Computed values

We ran r2SCAN meta-GGA on ordered Ba0.5Sr0.5S3 (C2, no. 5) (superlattice, 1/1 stacking) and found that its hole conductivity effective mass (directional harmonic mean) is 0.840 m_e.
When Mg2SnSiN4 (Pm, no. 6) (superlattice, 2/2 stacking) is calculated with r2SCAN meta-GGA (remark: doubtful), the hole conductivity effective mass (directional harmonic mean) is 1.054 m_e.
When AlGaSSe2 (Pmm2, no. 25) (superlattice, 2/2 stacking) is calculated with GGA-PBEsol, the hole conductivity effective mass (directional harmonic mean) is 0.440 m_e and the median optical transition energy is 5.642 eV.
When Sr2Li2BiSbTe6 (P-1, no. 2) (superlattice, 2/2 stacking) is calculated with r2SCAN meta-GGA (remark: doubtful), the hole conductivity effective mass (directional harmonic mean) is 0.636 m_e.
We ran GLLB-SC on Sr3MgSe4 (P4/mmm, no. 123) and found that its hole conductivity effective mass (directional harmonic mean) is 0.570 m_e.
We ran GGA-PBEsol on potassium gallium disulfide (C2, no. 5) (remark: doubtful) and found that its hole conductivity effective mass (directional harmonic mean) is 1.057 m_e.
We ran r2SCAN meta-GGA on K2ZrTiO6 (Cm, no. 8) (superlattice, 1/1 stacking) (remark: doubtful) and found that its hole conductivity effective mass (directional harmonic mean) is 4.701 m_e.
We ran r2SCAN meta-GGA on SnPbBiSbO4Cl2 (Cm, no. 8) (superlattice, 2/2 stacking) (remark: doubtful) and found that its hole conductivity effective mass (directional harmonic mean) is 1.399 m_e.
We ran r2SCAN meta-GGA on CsGdSeS (P2/c, no. 13) (superlattice, 2/2 stacking) and found that its hole conductivity effective mass (directional harmonic mean) is 0.498 m_e and its largest single-site spin moment (m_max) is 6.770 μB.
When LaYAl2O6 (P4/mmm, no. 123) (superlattice, 2/2 stacking) is calculated with GGA-PBEsol, the hole conductivity effective mass (directional harmonic mean) is 1.507 m_e and the median optical transition energy is 8.467 eV.
When AgAuAl2S4 (P3m1) (3 + 3 superlattice) is calculated with r2SCAN meta-GGA (remark: doubtful), the hole conductivity effective mass (directional harmonic mean) is 1.506 m_e.
We ran GLLB-SC on titanium(IV) sulfide (I-42d, no. 122) (remark: doubtful) and found that its hole conductivity effective mass (directional harmonic mean) is 2.332 m_e.